Computed values

rhombohedral ordered NaSn0.5Ge0.5Cl3 (R3, #146) by r²SCAN -> low-frequency dielectric constant 5.3
tetragonal ordered KLiSe0.5Te0.5 (P4mm, #99), -1.2% uniaxial strain parallel to [110] by r2SCAN+D3(BJ) -> low-frequency dielectric constant 7.6